| compound | case | method | remark | ΔE_f(min) + ΔE_m(long-range) for charge state +2 [eV] |
|---|---|---|---|---|
| oxygen vacancy in low-density amorphous InGaZnO4 (5.53 g/cm³) | 168-atom sample no. 1, Fermi level at the conduction band minimum, against ½O2 | HSE06 (relaxed in HSE06) | a learned potential made the glass; not checked against measurements | 4.02 |